At the HSEsol level, a rhenium-for-iridium substitution in rutile iridium(IV) oxide (1 in 8) (remark: doubtful) shows a total magnetization of the cell of 3.741 μ_B.
At the HSE06 hybrid DFT level, YbCu₂ in P6₃/mmc shows a D(E) averaged from about 0.4 eV below to about 0.4 eV above EF of 0.403 states/eV per atom.
At the PBEsol+DMFT level, Ru₂CoNi₂Al₅ in P4/mmm shows a largest long-lived d-shell local moment in the paramagnetic state of 0.279 μ_B, an instantaneous d-shell moment (maximum over sites) of 1.365 μ_B and a quasiparticle mass renormalization of 1.341.
According to HSE06 hybrid DFT, a neutral hafnium-on-palladium antisite (next to 1 Ag, 5 Hf and 4 Pd) in Hf₂Pd₃Ag in P4mm (24-atom cell) has a D(E) averaged from about 0.4 eV below to about 0.4 eV above EF of 0.380 states/eV per atom.